DFT results

1. β-quartz-type aluminum phosphate: hybrid DFT (HSE06) (remark: doubtful) hole mass (harmonic mean over directions) 2.702 m_e
2. stibnite (antimony trisulfide): r2SCAN+rVV10 hole mass (harmonic mean over directions) 0.701 m_e